double perovskite Ba2MgUO6, F_O center, 1 of 18 replaced by DFT-r2SCAN (remark: doubtful: it includes the strain energy of another functional's geometry) → substitutional energy -1.00 eV
ZrV2 [P6_3/mmc], Ti_V center (site 2 of 2), 1 of 24 replaced by r2SCAN+D3(BJ) → substitutional energy 0.30 eV
CuGa3As2Se2 [P-4m2], Ge substituting for As, 1 in 8 by optB88-vdW (remark: doubtful: it includes the strain energy of another functional's geometry) → substitutional energy 0.71 eV
Ca2IrNi4Sb3 [C222], Ag substituting for Ni (site 3 of 3), 1 in 12 by vdW-DF-cx (remark: doubtful: it includes the strain energy of another functional's geometry) → substitutional energy 0.84 eV
Ni5As [C2/m], Sb_As center, 1 of 6 replaced by r2SCAN+rVV10 (remark: doubtful: it includes the strain energy of another functional's geometry) → substitutional energy 0.54 eV
YB4 [P4/mbm], In_Y center, 1 of 8 replaced by DFT-HSE06 → substitutional energy 5.66 eV
HfCrSi [Pnma], Hf-site vanadium, 1 of 8 replaced by DFT-r2SCAN → substitutional energy 1.09 eV
TiAl7 [P2/m], Zr_Ti center, 1 of 4 replaced by r2SCAN+SOC → substitutional energy 0.02 eV
Cu2PdGeSe4 [I-42m], P_Se center, 1 of 16 replaced by BEEF-vdW (remark: doubtful: it includes the strain energy of another functional's geometry) → substitutional energy 0.42 eV
Ca2MgO3 [P-3m1], Cu substituting for Mg, 1 in 4 by rVV10 (remark: doubtful: it includes the strain energy of another functional's geometry) → substitutional energy 4.81 eV
W2VSnS8 [Cm], Ta substituting for W (site 1 of 2), 1 in 4 by DFT-HSE06 (remark: doubtful: it includes the strain energy of another functional's geometry) → substitutional energy -2.10 eV
AlNbCN [P3m1], Mo_Nb center (next to 1 C and 4 N), 1 of 12 replaced by PET-OMAD-S (machine-learned potential) → substitutional energy 1.11 eV
Zr3Au2Al [Fd-3m], Ti_Zr center, 1 of 12 replaced by DFT-r2SCAN → substitutional energy 0.39 eV
Mg2La3Ag [P4/mmm], Cu substituting for Ag, 1 in 4 by WC (remark: doubtful: it includes the strain energy of another functional's geometry) → substitutional energy 0.51 eV
TaMn3 [P3m1], Mo_Ta center (next to 13 Mn and 3 Ta), 1 of 9 replaced by DFT-r2SCAN (remark: not the ground state; doubtful: it includes the strain energy of another functional's geometry) → substitutional energy 0.72 eV
Sr2AuAl7 [P4mm], Zn_Al center (site 1 of 5), 1 of 28 replaced by SevenNet-l3i5 (machine-learned potential) → substitutional energy 0.02 eV
AgIn5S4Se4 [P-42m], Al substituting for In (next to 2 S and 2 Se), 1 in 10 by r2SCAN+D3(BJ)-ATM → substitutional energy -0.92 eV
BaCo2P4 [I4/mmm], Fe_Co center, 1 of 8 replaced by OFR2 (remark: doubtful: it includes the strain energy of another functional's geometry) → substitutional energy 0.21 eV
Fr2BeSe2 [Ibam], Al_Be center, 1 of 6 replaced by SCAN+rVV10 (remark: doubtful: it includes the strain energy of another functional's geometry) → substitutional energy 1.16 eV
BaCu2SnSe4 [Ama2], Ga_Sn center, 1 of 4 replaced by DFT-HSE06 (remark: doubtful: it includes the strain energy of another functional's geometry) → substitutional energy 0.10 eV
ordered BeSe0.25Te0.75 [P-4m2], Bi_Te center (site 1 of 2), 1 of 24 replaced by MS1 (remark: doubtful: it includes the strain energy of another functional's geometry) → substitutional energy 2.74 eV
BeZnSi2As4 [I-4], Hg_Zn center, 1 of 4 replaced by DFT-HSE06 (remark: doubtful: it includes the strain energy of another functional's geometry) → substitutional energy 1.13 eV
Pt2Si3 [P6_3/mmc], Ti_Si center (4-fold site), 1 of 18 replaced by DFT-PBEsol → substitutional energy -0.42 eV
Mg2SeI2, Te substituting for Se in a sheet, 1 in 7 by MACE-MPA-0 (machine-learned potential) → substitutional energy 0.81 eV